Computed values

CeBeSc2N4 (Cmcm) was studied in r2SCAN meta-GGA, where its number of 2p electrons per nitrogen atom in filled states equals 4.1 and its mean energy of the filled nitrogen 2p states measured from the valence band edge equals -2.50 eV. RbCmSiS₄ (Pnma) was studied in r²SCAN+rVV10, where its heat of formation equals -1.61 eV atom⁻¹. Within r2SCAN meta-GGA, Y₂AgAl (P4/mmm) is found to have a colour parameter L* of 80, a colour parameter a* of -1, a yellowness (b*) of 9 and a CIELAB chroma of 9. NiThI (C2/m) was studied in r²SCAN+rVV10, where its mean atomic volume equals 28.6 Å3/atom. Within HSE06 hybrid DFT, Cu₃ZnCr₈Se₁₆ (R3m) is found to have a theoretical E_gap of 0.00 eV. C12H12Br2CuN2 (C2/c) was studied in r²SCAN+rVV10, where its average Bader charge of N equals -1.30 e, its average Bader charge of H equals 0.07 e, its average Bader charge of Cu equals 0.97 e, its average Bader charge of C equals 0.16 e and its average Bader charge of Br equals -0.58 e. Within r²SCAN shifted to the HSE06 gap, SrAg₂GeF₈ (P2/m) is found to have a n at 589 nm along the indicatrix axis 34° from the crystallographic c axis of 1.54, a RI at 589 nm (along b) of 1.55 and a real part of the refractive index at 589 nm with the electric field 41° off the a axis of 1.55. Cs2HgBe2I6 (P-1) was studied in r²SCAN+rVV10, where its heat of formation equals -0.98 eV atom⁻¹. TlCaUCl₆ (P-31c) was studied in r²SCAN+U, where its number of 3p electrons per chlorine atom in filled states equals 5.5 and its mean energy of the filled chlorine 3p states measured from the valence band edge equals -4.07 eV. C₁₃H₁₈BrNO₂ (P2₁) was studied in r²SCAN+rVV10 shifted to the HSE06 gap, where its refractive index extrapolated to infinite wavelength equals 1.68, its high-frequency dielectric constant ε∞ equals 2.83, its 589 nm refractive index equals 1.71, its double refraction at long wavelengths equals 0.104, its birefringence at 589 nm equals 0.119 and its Abbe value equals 34. Ba3Rh4Ga4 (I-43m) was studied in r2SCAN meta-GGA, where its closest Rh–Ga contact distance equals 2.50 Å and its closest Ba–Ga contact distance equals 3.24 Å. Within r2SCAN meta-GGA, MgIr7 (Fm-3m) is found to have a heat of formation of -0.15 eV atom⁻¹.